r2SCAN+rVV10 run on substrate-free HfO2 film with a thickness of 8 cation layers, cut parallel to the (110) plane of the polar Pca21 crystal, polar direction c, surface excess of 1 O per 36 Å² on each side, as peroxo species (remark: not checked against measurements; rough) finished: energy of a triplet state above the singlet = 3.5 eV
r2SCAN+rVV10 run on a free-standing (100) film of 6 cation layers cut from polar orthorhombic (Pca21) ZrO2, polar axis c, with 2 × (O added as a peroxide) on each face per 26 Å² cell (remark: not checked against measurements; rough) finished: energy of a triplet state above the singlet = 3.4 eV